When the insertion reaction GaF3 + SiF2 → Ga(SiF3)F2 in the gas phase is calculated with ωB97X-D3(BJ), the Hirshfeld partial charge on Ga in the reaction product is 0.61 e and the Hirshfeld partial charge on Si in the reaction product is 0.51 e.

We ran ωB97X-D3(BJ) on the insertion reaction GaF3 + SiH2 → Ga(SiH2F)F2 in the gas phase and found that its Hirshfeld partial charge on Ga in the reaction product is 0.57 e and its Hirshfeld partial charge on Si in the reaction product is 0.35 e.